* Lu3Cu3Sb4 (space group I-43d): r²SCAN+rVV10 heat of formation -0.73 eV per atom
* Ga1 Ti3 (space group I4/mmm, #139): r2SCAN meta-GGA heat of formation -0.34 eV per atom
* BaZnSe2 (space group Pnma): r²SCAN+rVV10 heat of formation -1.58 eV per atom
* Au3 Ga1 Ni2 Zn2 (space group P4/mmm, #123): r2SCAN meta-GGA heat of formation -0.21 eV per atom
* Hf4 N8 Sc3 (space group R3̄m, #166): r2SCAN meta-GGA heat of formation -1.97 eV per atom
* Mo3 Ta2 W4 (space group I4mm, #107): r2SCAN meta-GGA heat of formation -0.12 eV per atom
* Al2 As4 Mg1 Sn1 (space group I4̄, #82): r2SCAN meta-GGA heat of formation -0.51 eV per atom
* N5 Ta1 Ti3 Y1 (space group Pmmn, #59): GGA-PBEsol heat of formation -1.71 eV per atom